## CdHg4ZnS6 (space group Cm), (010) face, 18.4 Å film
SCAN+rVV10 results
ionization energy: 5.98 eV

## InAl3Sb4 (space group Cm), (010) surface, 4.4 Å film
HSE12 results
ionization energy: 5.60 eV

## SrO2 (strontium dioxide) (space group Immm), (110) face, 9.1 Å film
DFT (PBEsol) results
ionization energy: 3.89 eV

## MgTiN2 (space group R-3m), (11-20) face, 7.5 Å film
DFT-LDA results
ionization energy: 4.44 eV

## TlCuTiTe3 (space group P2_1/m), (010) face, 3.9 Å film
HSEsol results
remark: doubtful: this k-mesh is coarse for a metal
ionization energy: 5.86 eV

## BaAg2GeS4 (space group I222), (100) face, 10.0 Å film
DFT (PBEsol) results
remark: doubtful: a label or description may not fit the structure that was computed
ionization energy: 5.07 eV

## ordered In0.8Al0.2As0.6Sb0.4 (space group Cm), (010) face, 8.7 Å film
DFT-LDA results
ionization energy: 4.93 eV

## K2MgH3F (space group Immm), (100) surface, 9.9 Å film
HISS results
ionization energy: 5.14 eV

## Sr2ScBiO6 (space group P21/c), (010) surface, 5.8 Å film
r2SCAN+D3(BJ)-ATM results
ionization energy: 5.26 eV

## FeCr2Se4 (space group C2/m), (010) face, 3.6 Å film
hybrid DFT (HSE06) results
ionization energy: 5.65 eV

## GaB3N3P (space group P3m1), (11-20) face, 7.2 Å film
HSE12s results
ionization energy: 4.90 eV

## AgCl (silver monochloride) (space group R3m), (11-20) face, 10.4 Å film
HSE12 results
ionization energy: 7.61 eV
measured: AgCl (Fm-3m): ionisation energy = 6 eV (photoemission threshold)

## CaCoTeO5 (space group C2/c), (010) face, 9.2 Å film
hybrid DFT (HSE06) results
ionization energy: 6.02 eV

## KTiPSe5 (space group C2/m), (110) face, 13.5 Å film
DFT (PBEsol) results
ionization energy: 5.55 eV

## BaZnO2 (barium zinc oxide) (space group Pna2_1), (010) face, 11.0 Å film
HSE12 results
ionization energy: 4.82 eV

## Ag2SiAs2 (space group I-42d), (110) face, 14.4 Å film
DFT (r2SCAN) results
ionization energy: 5.04 eV

## ordered ReS0.5Se0.5Te, point defect Po_S in a sheet, 1 in 6
DFT (PBEsol) results
remark: doubtful: the cell isn't fully relaxed
ionization energy: 4.98 eV

## Ge4S2SeTe (space group P21/m), (010) surface, 5.9 Å film
DFT (PBEsol) results
ionization energy: 4.76 eV

## BiTaO4 (space group Cm), (010) surface, 7.9 Å film
SCAN results
ionization energy: 6.75 eV

## Rb2AgTaS4 (space group Fddd), (010) surface, 13.5 Å film
DFT (PBEsol) results
ionization energy: 4.83 eV

## Ga3N2P (space group C2), (100) face, 10.1 Å film
DFT (r2SCAN) results
ionization energy: 5.84 eV

## ordered Ga0.6Al0.4Sb (space group C2), (100) face, 19.4 Å film
rev-vdW-DF2 results
ionization energy: 5.01 eV

## Ga3Al2As4Sb (space group Cm), (010) surface, 6.1 Å film
DFT (r2SCAN) results
ionization energy: 5.30 eV

## LiAuS2 (space group C2/m), (100) face, 13.4 Å film
SCAN results
ionization energy: 6.23 eV

## AlAsSiS, 2D slab
DFT (r2SCAN) results
remark: doubtful
ionization energy: 6.02 eV

## Cr2Ag2SbS6 (space group C2/m), (010) face, 5.4 Å film
HISS results
ionization energy: 5.57 eV

## CsAgCl2 (space group P4/nmm), (001) face, 9.7 Å film
mBEEF results
ionization energy: 5.55 eV

## Cs2SeF4Cl2 (space group I4/m), (101) face, 11.6 Å film
DFT (r2SCAN) results
ionization energy: 6.15 eV

## InGa2P2Sb (space group Imm2), (010) face, 4.1 Å film
r2SCAN+rVV10 results
ionization energy: 4.38 eV

## ordered In0.5Ga0.5P0.5Sb0.5 (space group Cm), (010) face, 10.6 Å film
hybrid DFT (HSE06) results
ionization energy: 5.22 eV

## KTlSe3 (space group Cmc2_1), (110) face, 6.0 Å film
DFT (PBEsol) results
ionization energy: 4.45 eV

## K2CdSiTe4 (space group I-42m), (100) face, 4.2 Å film
hybrid DFT (HSE06) results
ionization energy: 5.61 eV